Simulation summary

* LaTh2B2C3 (P2/m): r2SCAN+rVV10 formation energy from the elements -0.37 eV per atom
* α-BaCu₂S₂: DFT (r2SCAN) formation energy from the elements -1.12 eV per atom